## Mg₂Pd₃Zn in No. 123
r²SCAN+rVV10 results
N(E) within ~0.2 eV of EF: 0.280 states/eV per atom

## AlMo₂Ru₃ in No. 123
WC results
N(E) within ~0.2 eV of EF: 0.912 states/eV per atom

## C54 TiSi2 in Fddd
TM results
N(E) within ~0.2 eV of EF: 0.360 states/eV per atom

## AlAsGa₂Sb₂ in No. 156, ε_[0001] = +1.5%, uniaxial
LAK results
N(E) within ~0.2 eV of EF: 0.019 states/eV per atom

## Al₃Ru₂ in No. 139, -4.5% biaxial strain parallel to (110)
r2SCAN results
N(E) within ~0.2 eV of EF: 0.224 states/eV per atom
strain energy: 80.77 meV atom⁻¹
half-trace of the in-plane stress tensor (compression negative): -23.64 GPa

## AlPd₂Ta in No. 123, +2% (001) biaxial strain, out-of-plane dimension fixed
HSE06 results
N(E) within ~0.2 eV of EF: 0.511 states/eV per atom
mean Fermi velocity ⟨vF⟩: 6.243 10⁵ m/s
strain energy: 15.10 meV atom⁻¹
half-trace of the in-plane stress tensor (compression negative): 7.645 GPa

## Hg₅S₂SeTe₂ in No. 12
PBEsol results
N(E) within ~0.2 eV of EF: 0.398 states/eV per atom

## Ti3VIn2 in P4/mmm, at 10 GPa
PBEsol results
N(E) within ~0.2 eV of EF: 0.678 states/eV per atom

## HfNiP in P-6m2, +2.4% biaxial strain in the (0001) plane, other dimensions held
r2SCAN results
N(E) within ~0.2 eV of EF: 0.540 states/eV per atom
mean Fermi velocity ⟨vF⟩: 4.206 10⁵ m/s
strain energy: 25.51 meV atom⁻¹
half-trace of the in-plane stress tensor (compression negative): 11.16 GPa

## ordered Sr₀.₅Ca₀.₅N₂ in No. 5, ε_[010] = -1%, uniaxial
TASK results
N(E) within ~0.2 eV of EF: 0.431 states/eV per atom

## CuInNi₂ in No. 225
SCAN results
N(E) within ~0.2 eV of EF: 0.585 states/eV per atom
mean Fermi velocity ⟨vF⟩: 5.084 10⁵ m/s
relative energy vs. the I4/mmm polymorph: 24.27 meV atom⁻¹

## CdCo₂P₂ in No. 139, +0.75% biaxial strain parallel to (100)
optB88-vdW results
N(E) within ~0.2 eV of EF: 0.699 states/eV per atom
strain energy: 1.012 meV atom⁻¹
half-trace of the in-plane stress tensor (compression negative): 1.597 GPa

## BaAl2C2 in P-3m1, on the lattice of SrAl2C2
LDA results
N(E) within ~0.2 eV of EF: 0.245 states/eV per atom

## AlIn₂S₂Te₂ in No. 8
PBEsol results
N(E) within ~0.2 eV of EF: 0.299 states/eV per atom

## HfTaGe in Fmmm
optB88-vdW results
N(E) within ~0.2 eV of EF: 0.528 states/eV per atom

## Au3Al in P4/mmm
r²SCAN+SOC results
N(E) within ~0.2 eV of EF: 0.315 states/eV per atom